crystal, symmetry, system, theory, remark, result
Ag2V3S6Se, P31m, -, PBEsol, -, density of states within about 0.4 eV of the Fermi level 0.461 states/eV per atom
Zr6In2N, No. 225, "O_N defect, site fraction 1/4", LDA, -, density of states within about 0.4 eV of the Fermi level 0.944 states/eV per atom
Fe2PtPdSi2, P4mm, "Cr substituting for Fe, 1 in 8", PBEsol, -, density of states within about 0.4 eV of the Fermi level 0.740 states/eV per atom; spin polarisation near the Fermi level -39.56 %; net spin moment of the cell 14.14 μB; largest spin moment on one atom 1.905 μB
YCoAl5, No. 123, "V_Y^× defect, 28-atom supercell", AM05, -, density of states within about 0.4 eV of the Fermi level 0.377 states/eV per atom
Ti2AgCuAl2, No. 38, "V_Ag^× defect (12-fold site), 36-atom supercell", PBEsol, -, density of states within about 0.4 eV of the Fermi level 0.850 states/eV per atom; spin polarisation near the Fermi level -3.75 %; net spin moment of the cell 11.77 μB; largest spin moment on one atom 1.017 μB
FeRhNi6, No. 187, "V_Ni^× defect (site 1 of 2), 24-atom supercell", HSE06, -, density of states within about 0.4 eV of the Fermi level 0.306 states/eV per atom; spin polarisation near the Fermi level -30.99 %; net spin moment of the cell 27.59 μB; largest spin moment on one atom 3.469 μB
YAuGa6, No. 123, "C_i^× defect, 32-atom supercell", LDA, -, density of states within about 0.4 eV of the Fermi level 0.340 states/eV per atom
In3Bi3Se8, No. 166, -, r2SCAN, -, density of states within about 0.4 eV of the Fermi level 0.241 states/eV per atom
Ni2Au3CuSn6, No. 164, "Cu_Sn^× defect (site 2 of 3), 36-atom supercell", SOGGA, -, density of states within about 0.4 eV of the Fermi level 0.412 states/eV per atom
HfPdAu2, No. 59, "Hf_Au^× defect, 32-atom supercell", PBEsol, -, density of states within about 0.4 eV of the Fermi level 0.453 states/eV per atom
LaAuGa2, R-3m, "neutral Ga-on-Au antisite, 32-atom cell", HSE06, -, density of states within about 0.4 eV of the Fermi level 0.369 states/eV per atom
PdAuAg6, No. 187, "Zn_Au defect, site fraction 1/6", HISS, -, density of states within about 0.4 eV of the Fermi level 0.209 states/eV per atom
Y2AgZn4Al3, No. 115, "V_Zn^× defect (site 3 of 3), 30-atom supercell", PBEsol, -, density of states within about 0.4 eV of the Fermi level 0.472 states/eV per atom
YbZn11, No. 141, "In_Zn defect (site 1 of 3), site fraction 1/22", HISS, -, density of states within about 0.4 eV of the Fermi level 0.168 states/eV per atom
Co2PtTe4, I41/amd, "P substituting for Te, 1 in 16", PBEsol, -, density of states within about 0.4 eV of the Fermi level 0.476 states/eV per atom
Ti2TaW2N5, P3m1, "C substituting for N (next to 3 Ta and 3 Ti), 1 in 20", r2SCAN, -, density of states within about 0.4 eV of the Fermi level 0.408 states/eV per atom
Ag2TcBr6, -, "Mg_Ag defect in a sheet, site fraction 1/8", PBEsol, -, density of states within about 0.4 eV of the Fermi level 0.796 states/eV per atom
VO2, Cmcm, -, TPSS, -, density of states within about 0.4 eV of the Fermi level 0.359 states/eV per atom; spin polarisation near the Fermi level 97.02 %; largest spin moment on one atom 1.661 μB
rock-salt tantalum monocarbide, -, "Zn_Ta defect, site fraction 1/27", HSE06, -, density of states within about 0.4 eV of the Fermi level 0.230 states/eV per atom
Hf9Zr3N5F, No. 2, dopants on nearby sites, PBEsol, -, density of states within about 0.4 eV of the Fermi level 0.613 states/eV per atom; interaction energy of the pair (negative for attraction) -0.055 eV
IrNi6Cu, P4/mmm, -, PBEsol, -, density of states within about 0.4 eV of the Fermi level 1.515 states/eV per atom; spin polarisation near the Fermi level -18.84 %; largest spin moment on one atom 0.425 μB
Sn4S7Te, No. 6, "In_Sn defect (site 2 of 4), 12.5% In doping", r2SCAN+rVV10, "doubtful: the average over energy may be far from the value at the Fermi level itself, and can even change the other way", density of states within about 0.4 eV of the Fermi level 0.387 states/eV per atom
PdPt3Si4, Pm, -, PBEsol, -, density of states within about 0.4 eV of the Fermi level 0.253 states/eV per atom; shear modulus (Hill average) 75.88 GPa; Young's modulus (Hill average) 200.9 GPa; highest zone-centre vibration of the computed cell 403.8 cm⁻¹; energy of mixing from PtSi and PdSi in the Pnma structure -6.842 meV/atom; Poisson's ratio (Hill average) 0.324
Nb4AlC2As, No. 187, "As_Nb^× defect (site 2 of 2), 32-atom supercell", r2SCAN, -, density of states within about 0.4 eV of the Fermi level 0.380 states/eV per atom
Hf2NbC3, P-3m1, -, PBEsol, -, density of states within about 0.4 eV of the Fermi level 0.254 states/eV per atom
Hf6PdIn2, No. 189, "V_In^× defect, 27-atom supercell", vdW-DF3-opt2, -, density of states within about 0.4 eV of the Fermi level 1.023 states/eV per atom
HfTaNbC3, No. 156, "B_C defect (site 5 of 6), site fraction 1/24", r2SCAN+SOC, -, density of states within about 0.4 eV of the Fermi level 0.358 states/eV per atom
Ba3Fe2ZnO9, P-3m1, "K substituting for Ba (site 1 of 2), 1 in 6", r2SCAN, -, density of states within about 0.4 eV of the Fermi level 0.278 states/eV per atom; spin polarisation near the Fermi level -49.72 %; net spin moment of the cell 13.4 μB; largest spin moment on one atom 2.659 μB
LaY3As4, No. 65, "As_i^× defect, 48-atom supercell", HSE12s, -, density of states within about 0.4 eV of the Fermi level 0.100 states/eV per atom
Y5NiTe4, No. 87, -, PBEsol, -, density of states within about 0.4 eV of the Fermi level 0.672 states/eV per atom
Pt2Ag, P3, "Co substituting for Pt (site 1 of 4), 1 in 24", PBEsol, -, density of states within about 0.4 eV of the Fermi level 0.886 states/eV per atom; spin polarisation near the Fermi level -9.75 %; net spin moment of the cell 3.151 μB; largest spin moment on one atom 2.034 μB
TaNb2Si2, No. 127, -, r2SCAN, -, density of states within about 0.4 eV of the Fermi level 0.510 states/eV per atom